{"formula": "free-standing Hf0.5Zr0.5O2 slab (parent phase: polar orthorhombic Pca21, orientation: (101), cation layers: 8)", "case": "polar axis c, Hf and Zr in alternate planes, at +3% biaxial strain, with 1 × (OH⁻ added on the positive face and H⁺ added on the negative face) per 39 Å² cell", "xc": "r2SCAN+rVV10", "remark": "not checked against measurements; includes the effect of the field from its faces' net charge", "excess stress per face along the cell's 5.19 Å edge (positive if tensile) [N/m]": -1.96, "excess stress per face perpendicular to the cell's 5.19 Å edge (positive if tensile) [N/m]": 2.87, "magnitude of the shear excess stress per face along the cell's 5.19 Å edge [N/m]": 0.58}